Simulation summary

At the r²SCAN level, Sr₄Pd₃Ag [#25] (remark: metallic, and in good metals electrons carry most of the heat) shows a B/G of 2.06, a longitudinal sound velocity of 3.38 km/s, a S-wave velocity V_S of 1.83 km/s, an average sound velocity of 2.05 km/s, a θ_D of 200 K and a theoretical minimum κ_L of 0.42 W/(m·K).